First-principles data

the sublimation Ag3(C8H10F3N2)3(s) → Ag3(C8H10F3N2)3(g) (C8H10F3N2 has SMILES CC(C)(C)c1cc(C(F)(F)F)[n-]n1), molecular crystal, space group P21/c, 4 formula units per primitive cell, an ordered model of a disordered crystal
functional: rev-vdW-DF2
remark: this method missed its lab check on differences between like compounds; this functional's sublimation energies depend on the pseudopotentials
static energy of sublimation ΔE_sub, phonons and molecular vibrations excluded: 178.7 kJ mol⁻¹
enthalpy of sublimation at 298 K, estimated as the static sublimation energy minus 2RT: 173.8 kJ mol⁻¹
energy required to separate the crystal into isolated molecules frozen at their crystal geometry: 205.1 kJ mol⁻¹
intramolecular energy change on going from the crystal conformation to the relaxed gas-phase conformation: -26.4 kJ mol⁻¹